SevenNet-l3i5 (machine-learned potential) gives Ru2CoAl3 (P4/mmm) an incompressibility of 207 GPa.

DFT (PBEsol) gives tetragonal MgWPd6 (P4/mmm, #123) an incompressibility of 191 GPa.

DFT (PBEsol) gives cubic Cu3PSe4 (copper selenophosphate) (P-43m, #215) an incompressibility of 75 GPa.

DFT (PBEsol) predicts that NbMo3C2N2 (P-3m1) has an incompressibility of 358 GPa.

MACE-MPA-0 (machine-learned potential) gives rhombohedral SrMgPd2 (R-3m, #166) an incompressibility of 46 GPa.

DFT (PBEsol) gives CdHg2ZnTe4 (R3m) an incompressibility of 43 GPa.

HSE06 hybrid DFT gives CoNiW2As4 (P-3m1) an incompressibility of 191 GPa.

MACE-MPA-0 (machine-learned potential) predicts that cubic Ni3PdGa8 (Pm-3m, #221) has an incompressibility of 90 GPa.

DFT (PBEsol) predicts that orthorhombic Hf2ZrVN4 (Pmm2, #25) has an incompressibility of 276 GPa.

PET-MAD-S 1.6 (machine-learned potential) gives orthorhombic LaLuAg2Cu2Zn6 (Imm2, #44) an incompressibility of 88 GPa.

PET-MAD-S 1.6 (machine-learned potential) gives tetragonal ordered Cd0.8Hg0.2S0.8Te0.2 (I-4m2, #119) an incompressibility of 53 GPa.

DFT (PBEsol) predicts that InAl2P2As (I-4m2) has an incompressibility of 75 GPa.